| Crystal | Space group | Case | Functional | Result | experiment |
|---|---|---|---|---|---|
| C2BiO3 | C2/m | -1.6% biaxial strain in the (100) plane | GW (G0W0 from r²SCAN) | calculated lowest direct bandgap 4.385 eV | - |
| CdHgMg$_2$S$_2$Se$_2$ | Pmm2 | -1.5% biaxial strain in the (010) plane | HSE06 | calculated lowest direct bandgap 1.974 eV | - |
| BeGaAlSe4 | I-4 | -0.8% biaxial strain in the (001) plane | B3LYP+SOC | calculated lowest direct bandgap 2.834 eV; strain energy 0.741 meV/atom; average in-plane normal stress (+ tensile, − compressive) -0.643 GPa | - |
| gallium mononitride | P4$_2$/mnm | at 12 GPa | evGW@r²SCAN | calculated lowest direct bandgap 3.978 eV | GaN (P63mc) at ambient pressure: band gap = 3.3 eV (298 K) |
| potassium diiodoaurate(I) | C2/m | on the lattice of TlAuI2 | TPSS | calculated lowest direct bandgap 3.056 eV | - |
| CdInAlSe4 | I-4 | - | HSE06 | calculated lowest direct bandgap 2.365 eV | - |
| Ag$_2$S$_3$Si | C2/c | - | HSE06 | calculated lowest direct bandgap 2.155 eV | - |
| H$_2$NNa | P$\bar{4}$2$_1$m | -1.5% biaxial strain in the (001) plane, other dimensions held | DD-RSH-CAM | calculated lowest direct bandgap 6.205 eV | - |
| La$_2$O$_6$PbSr | R$\bar{3}$ | on the lattice of SrLa2SnO6 | LDA | calculated lowest direct bandgap 3.353 eV | - |
| ScIn4N5 | I4/m | - | r2SCAN | calculated lowest direct bandgap 1.684 eV | - |
| NaBiHf2O6 | R3 | +3% uniaxial strain along [11-20] | r²SCANh | calculated lowest direct bandgap 4.428 eV | - |
| ordered CaS$_{0.25}$Se$_{0.75}$ | P4/mmm | on the lattice of Sr4SSe3 | LDA | calculated lowest direct bandgap 2.141 eV | - |